First-principles data

Crystal; Symmetry; System; Method; Double acceptor level (-/2-) above Ev [eV]; Double acceptor level (-/2-) below Ec [eV]
monoclinic HfO2; P21/c; W on Hf's site next to interstitial H, net spin 2 μB at charge -1 and 1 μB at charge -2, in a metastable form at charge -1; hybrid DFT (HSE06); 4.96; 0.76